At the r2SCAN+SOC level, B2 ruthenium monoaluminide in Pm-3m, No. 221 shows an electronic density of states near the Fermi level (within about 0.4 eV) of 0.703 states/eV per atom.